{"formula": "Pt5ZnSi", "sg": "P4/mmm", "xc": "r2SCAN+SOC", "volume [Å³/atom]": 15}